Ti2TaC (space group C2/m, monoclinic) by Ziman's formula (on r2SCAN's electron-phonon coupling, with PBEsol's spin-orbit correction) -> phonon-limited (1/ρ)(dρ/dT) at T = 300 K 0.371 % per K
Sc2GaSn3 (space group I4_1/amd, tetragonal) by Ziman's formula (on r2SCAN's electron-phonon coupling, with PBEsol's spin-orbit correction) -> phonon-limited (1/ρ)(dρ/dT) at T = 300 K 0.352 % per K